CuPt (space group P-6m2, No. 187)
functional: PBEsol+SOC
volume: 13 Å³/atom